First-principles data

r²SCAN with HSE06 band edges run on monoclinic Na2BeSiO4 [P21/c], N_O, atomic position 4e: 0.44, 0.17, 0.93 (remark: further charges may be stable) finished: number of unpaired electrons in the 0 charge state = 1, number of unpaired electrons in the -1 charge state = 0.00
r²SCAN run on Ti5RhSb2 [I4/mcm], (100) surface, ending in Ti over Sb finished: change in distance of the outermost Ti atoms from the slab midplane on relaxation = -0.29 Å
HSE06 run on monoclinic HfO2 [P21/c], C on O's site next to Sr on Hf's site (remark: the host may rearrange around C_O–Sr_Hf(+1)) finished: metastable transition level ε(+/0) measured from the VBM = 3.42 eV, metastable transition level ε(+/0) measured down from the CBM = 2.27 eV
r²SCAN+rVV10 run on tetragonal ordered In0.5Al0.5Sb [I-42d], (110)-oriented surface, terminated by Sb over InAl, from the bulk band edges finished: ionization potential (IP) = 4.90 eV